First-principles data

wurtzite ZnO, Li–N complex (Li<sub>i</sub>–N<sub>O</sub>), charge +1, spin 1/2, about Cs symmetry, nucleus: Zn with 3 O at 1.91 to 2.08 Å, 1 N at 1.96 Å and 1 Li at 2.38 Å, 1.96 Å from the atom with the most spin, mean of 2 alike by r2SCAN on HSE06 geometries -> quadrupole coupling eQVzz/h of ⁶⁷Zn 25.9 MHz, net spin on the atom (in its Voronoi cell) 0.009 electrons